Computed values

Measurements on ZnO (P63mc) find a saturation moment per atom of 0.0045 μB (298 K, defect-induced magnetism, 480 nm thick film, maximum versus thickness; bulk is diamagnetic, SQUID magnetometry). Within r2SCAN+rVV10, zinc-blende ZnO is found to have a net moment of 0.00 μB/atom.
FeMgAcBaO$_5$ (P4mm) was studied in HSE06, where its energy of formation equals -2.67 eV/atom.
GaNbO$_4$ (gallium niobate) (C2/m) was studied in HSE06 (remark: without LO-TO splitting), where its top optical phonon equals 937 cm-1.
Zn$_2$CaP$_2$ (P-3m1) was studied in r2SCAN, where its net moment equals 0.00 μB/atom.
Within r2SCAN, InTlPtPdBa (P4/nmm) is found to have a density of 9.93 g/cm³, a cohesive energy of 3.88 eV/atom and a states at Fermi level of 0.54 per eV per atom.
Within r2SCAN, the (01-12) surface of Ta$_4$TiN$_5$ (R-3m) is found to have a surface energy of 2.81 J/m2.
Ce11BiO24 (P2/m, No. 10) was studied in r2SCAN, where its density equals 7.34 g/cm³, its energy above competing phases equals 23 meV/atom and its cohesive energy equals 6.65 eV/atom.
The (310) surface of Bi$_3$SbSe$_4$S$_4$ (Cm) was studied in r2SCAN+rVV10, where its surface energy equals 0.45 J/m2.
A neutral N vacancy in Sr2Ni2BN3 (P4/mmm) (N-rich) was studied in r2SCAN, where its defect formation energy equals 2.04 eV.
Fe$_3$BaSi$_3$ (P6$_3$/m) was studied in a learned potential, on slabs that it relaxed and DFT didn't, where its mean surface energy of the equilibrium shape, from slabs that a learned potential relaxed and DFT didn't equals 0.78 J/m², its share of the equilibrium shape on its main form of face, from slabs that a learned potential relaxed and DFT didn't equals 67 %, its flatness of the equilibrium shape, from slabs that a learned potential relaxed and DFT didn't equals 1, its elongation of the equilibrium shape, from slabs that a learned potential relaxed and DFT didn't equals 2.18 and its sphericity of the equilibrium shape, from slabs that a learned potential relaxed and DFT didn't equals 0.87.
Within r2SCAN, Zr$_2$PbBaO$_6$ (R3) is found to have a density of 7.01 g/cm³, an energy above competing phases of 23 meV/atom and a cohesive energy of 6.48 eV/atom.
The (01-18) surface of In$_3$Se$_2$ (R-3m) was studied in r2SCAN+rVV10, where its work function equals 4.25 eV.